r2SCAN gives Sc3Ni2In4 (space group No. 174) a mean atoms-in-molecules (AIM) charge on Sc of 1.49 e, a mean atoms-in-molecules (AIM) charge on Ni of -1.20 e and a mean atoms-in-molecules (AIM) charge on In of -0.51 e. r2SCAN gives K3Al2(PO4)3 (space group No. 33) a mean atoms-in-molecules (AIM) charge on K of 0.89 e, a mean atoms-in-molecules (AIM) charge on Al of 2.59 e, a mean atoms-in-molecules (AIM) charge on P of 3.89 e and a mean atoms-in-molecules (AIM) charge on O of -1.63 e. r2SCAN gives Cr3CoPd12 (space group No. 123) a mean atoms-in-molecules (AIM) charge on Cr of 1.02 e, a mean atoms-in-molecules (AIM) charge on Co of 0.59 e and a mean atoms-in-molecules (AIM) charge on Pd of -0.30 e. r2SCAN predicts that Rb3Na2AgF9 (space group No. 12) has a mean atoms-in-molecules (AIM) charge on Rb of 0.91 e, a mean atoms-in-molecules (AIM) charge on Na of 0.90 e, a mean atoms-in-molecules (AIM) charge on Ag of 1.71 e and a mean atoms-in-molecules (AIM) charge on F of -0.69 e. r2SCAN gives Ti2NbC2 (space group C2/c) a mean atoms-in-molecules (AIM) charge on Ti of 1.46 e, a mean atoms-in-molecules (AIM) charge on Nb of 1.15 e and a mean atoms-in-molecules (AIM) charge on C of -2.03 e. r2SCAN predicts that TaMo7 (space group No. 47) has a mean atoms-in-molecules (AIM) charge on Ta of 0.63 e and a mean atoms-in-molecules (AIM) charge on Mo of -0.09 e. r2SCAN predicts that LaNiIrGa2 (space group No. 119) has a mean atoms-in-molecules (AIM) charge on La of 1.56 e, a mean atoms-in-molecules (AIM) charge on Ni of -0.29 e, a mean atoms-in-molecules (AIM) charge on Ir of -1.22 e and a mean atoms-in-molecules (AIM) charge on Ga of -0.02 e. r2SCAN+rVV10 gives CsS2 (space group No. 122) a mean atoms-in-molecules (AIM) charge on Cs of 0.82 e and a mean atoms-in-molecules (AIM) charge on S of -0.41 e. r2SCAN+rVV10 gives Pb4I3Br5 (space group P3m1) a mean atoms-in-molecules (AIM) charge on Pb of 1.12 e, a mean atoms-in-molecules (AIM) charge on I of -0.49 e and a mean atoms-in-molecules (AIM) charge on Br of -0.60 e. r2SCAN+U predicts that UNp2F11 (space group No. 72) has a mean atoms-in-molecules (AIM) charge on U of 2.96 e, a mean atoms-in-molecules (AIM) charge on Np of 2.68 e and a mean atoms-in-molecules (AIM) charge on F of -0.76 e. r2SCAN predicts that La3Mg3Ir (space group Fd-3m) has a mean atoms-in-molecules (AIM) charge on La of 1.15 e, a mean atoms-in-molecules (AIM) charge on Mg of -0.44 e and a mean atoms-in-molecules (AIM) charge on Ir of -2.13 e. r2SCAN predicts that SrLaGa3 (space group No. 63) has a mean atoms-in-molecules (AIM) charge on Sr of 1.30 e, a mean atoms-in-molecules (AIM) charge on La of 1.48 e and a mean atoms-in-molecules (AIM) charge on Ga of -0.92 e.